DFT results

At the r2SCAN+rVV10 level, the band of the wag of SiH2 bonded to Cl and Si (one mode per cell) at the reacting site after the step SiH3Cl(g) → SiH2Cl* + H* (at the two atoms of one dimer (bare Si and bare Si)) on Si(001)-2×1 surface without adsorbates (slab model with a cell area of 2.4 nm²) (remark: the product may have lower forms) shows a harmonic wavenumber of 788 cm-1 and a harmonic wavenumber with D in place of H of 596 cm-1.
At the r2SCAN+rVV10 level, the band of the torsion of OH bonded to Si (one mode per cell) at the reacting site after the step O-SiH3* + H2O → O-SiH2(OH)* + H2 (earlier: SiH3(NiPr2) binds at O-H and loses NiPr2 as HNiPr2) on α-cristobalite SiO2(101) with 4.9 single silanols per nm² (1.6 nm² cell) (remark: such values missed their lab check in r2SCAN+rVV10; the product may have lower forms; less sure, as it couples to atoms that were held) shows a harmonic wavenumber of 610 cm-1 and a harmonic wavenumber with D in place of H of 457 cm-1.